First-principles data

| Crystal | Symmetry | Case | Theory | Remark | DOS within ~0.2 eV of E_F [states/eV per atom] |
|---|---|---|---|---|---|
| V2ZnN | R-3m | (11-20) surface, 4.3 Å film | PBEsol | - | 0.816 |
| La3PdSn3Ge2 (lanthanum palladium tin germanide) | #189 | (10-10) facet, 19.8 Å thick | BEEF-vdW | doubtful: the cells may differ in a second way, such as a distortion that only some of them made, so their differences needn't come from the stated change | 0.467 |